LAK on r²SCAN geometries predicts that an O atom (neighbours Ga at 1.90 Å (which has 3 O), In at 2.12 Å (5 O), In at 2.47 Å (6 O); 3.36 Å from the defect) at an O vacancy holding one H (charge 0; as H on metal; the missing O was bonded to 3 In; nearest metals In at 1.9 Å, In at 2.3 Å, In at 2.8 Å, In at 3.1 Å and Ga at 3.1 Å) in amorphous In-Ga-Zn oxide (In:Ga:Zn = 4:1:1) (remark: not checked against measurements; a learned potential made the glass; the structure isn't a minimum in HSE06; this form is never the stable one in HSE06) has an A_iso(¹⁷O) of -72.0 MHz, a smallest-magnitude principal value of the ¹⁷O hyperfine tensor of -55.0 MHz, a ¹⁷O HFC tensor principal value of intermediate magnitude of -56.0 MHz and a largest-magnitude principal value of the ¹⁷O hyperfine tensor of -105 MHz.